Computed values

## gaseous HNiPr2⁺, doublet, cation of: diisopropylamine
ωB97X-D3(BJ) results
spin population of each CH moiety from Hirshfeld analysis: 0.06
Hirshfeld Nα − Nβ for the NH group: 0.69